1. reaction Ru(cymene)(chd)(g) + 5/2 CH3OH(g) → Ru(s) + 8 C2H4(g) + 5/2 CO(g), chd: 1,3-cyclohexadiene, cymene: p-cymene: optB88-vdW//rev-vdW-DF2 (remark: this method missed its lab check, putting depositions too far uphill) reaction energy without zero-point or thermal corrections 6.40 eV, reaction free energy at 200 °C with each gas at 1 bar 0.08 eV, reaction free energy at 300 °C with each gas at 1 bar -1.09 eV, reaction free energy at 400 °C with each gas at 1 bar -2.24 eV
2. reaction Rh(C2H4)2(acac)(g) → Rh(s) + CH2CO(g) + 2 C2H4(g) + C2H2(g) + CO(g) + 3/2 H2(g), acac: acetylacetonate: optB88-vdW//rev-vdW-DF2 (remark: this method missed its lab check, putting depositions too far uphill) reaction energy without zero-point or thermal corrections 5.63 eV, reaction free energy at 200 °C with each gas at 1 bar 0.95 eV, reaction free energy at 300 °C with each gas at 1 bar 0.11 eV, reaction free energy at 400 °C with each gas at 1 bar -0.72 eV
3. reaction of MoO2I2 gas with 3 CH3CH2OH gas to form solid molybdenum, 3 CH3CHO(g), 2 H2O(g) and 2 HI(g): RPBE//rev-vdW-DF2 (remark: this method missed its lab check, putting depositions too far uphill) reaction energy without zero-point or thermal corrections 3.15 eV, reaction free energy at 200 °C with each gas at 1 bar 0.58 eV, reaction free energy at 300 °C with each gas at 1 bar 0.14 eV, reaction free energy at 400 °C with each gas at 1 bar -0.29 eV